First-principles data

c-[C(C(CH3)2)CHCHC(CH2)CHCH]* → c-[C(C(CH2)(CH3))CHCHC(CH2)CHCH]* + H* on Ru(0001)
functional: optB88-vdW//rev-vdW-DF2
remark: the same calculation in rev-vdW-DF2 missed its lab check
forward barrier E_a,fwd, referenced to the adsorbed reactant: 0.57 eV
energy of the activated complex relative to the reactant in the gas phase: -3.55 eV

elementary step Ta(NH)I2* → Ta(NH)I* + I* on the N-terminated (10-11) surface of ε-phase TaN
functional: RPBE//rev-vdW-DF2
forward barrier E_a,fwd, referenced to the adsorbed reactant: 0.51 eV

reaction Al(CH3)(Cp)* → Al(CH3)* + (Cp)* on Al/Sc-terminated Al3Sc(111)
functional: RPBE//rev-vdW-DF2
forward barrier E_a,fwd, referenced to the adsorbed reactant: 0.03 eV

reaction acac* → CH3CCHC(CH3)O* + O* on Si-terminated CoSi2(111), acac: acetylacetonate
functional: RPBE//rev-vdW-DF2
forward barrier E_a,fwd, referenced to the adsorbed reactant: 0.72 eV

surface decomposition of SiI2CH2CHCH2* to SiICH2CHCH2* + I* on the Si termination of NiSi2(111)
functional: r2SCAN+rVV10//rev-vdW-DF2
remark: the same calculation in rev-vdW-DF2 missed its lab check
forward barrier E_a,fwd, referenced to the adsorbed reactant: 0.56 eV

breakdown of the cyclopentadienyl complex Al(CH3CH(CH2)CH3)2(Cp) into Al(CH3CH(CH2)CH3)(Cp) and CH3CH(CH2)CH3 (all adsorbed) on the aluminum/nickel-terminated (110) face of NiAl
functional: r2SCAN+rVV10//rev-vdW-DF2
remark: the same calculation in rev-vdW-DF2 missed its lab check; the saddle has no imaginary mode on a rigid slab
forward barrier E_a,fwd, referenced to the adsorbed reactant: 0.13 eV
energy of the activated complex relative to the reactant in the gas phase: -1.17 eV

reaction cyclo[CH2CH2CH2CH2CH2CH2]* → cyclo[CH2CH2CH2CH2CH2CH]* + H* on Si-terminated TiSi(210) (axes b < c < a)
functional: rev-vdW-DF2
remark: this method missed its lab check
forward barrier E_a,fwd, referenced to the adsorbed reactant: 1.13 eV
energy of the activated complex relative to the reactant in the gas phase: 0.54 eV

the reaction RhCl(CO)2* → RhCl(CO)* + CO* on Rh(111) precovered with 9.9 Si per nm², 1.01 nm² cell
functional: optB88-vdW//rev-vdW-DF2
remark: the same calculation in rev-vdW-DF2 missed its lab check on clean surfaces' barriers; a pose with a barely broken bond is lower; an adsorbed state may be short-lived; it may split as it lands
forward barrier E_a,fwd, referenced to the adsorbed reactant: 0.22 eV

elementary step SiH3I* → SiH3* + I* at the Co/Si-terminated (100) surface of CoSi
functional: RPBE//rev-vdW-DF2
remark: it probably has a faster way to split
forward barrier E_a,fwd, referenced to the adsorbed reactant: 0.28 eV
energy of the activated complex relative to the reactant in the gas phase: -0.85 eV

the reaction Ti(NH3)Br3* → TiBr3* + NH3* on N/Ti-terminated TiN(100)
functional: r2SCAN+rVV10//rev-vdW-DF2
remark: the same calculation in rev-vdW-DF2 missed its lab check
forward barrier E_a,fwd, referenced to the adsorbed reactant: 0.78 eV

H2_ad → 2 H_ad on Mo(110) with a preadsorbed Cl layer of 5.3 atoms nm⁻², A = 1.12 nm²
functional: rev-vdW-DF2
remark: this method missed its lab check on clean surfaces' barriers
forward barrier E_a,fwd, referenced to the adsorbed reactant: 0.06 eV
E_a,rev (from separately adsorbed products): 1.07 eV
energy of the activated complex relative to the reactant in the gas phase: -0.08 eV
transition-state energy relative to that on the clean surface, both referenced to the gas phase: 0.25 eV

elementary step SiF2CH3* → SiFCH3* + F* on the Si-terminated (011) surface of PtSi (axes b < a < c)
functional: optB88-vdW//rev-vdW-DF2
remark: the same calculation in rev-vdW-DF2 missed its lab check
forward barrier E_a,fwd, referenced to the adsorbed reactant: 0.63 eV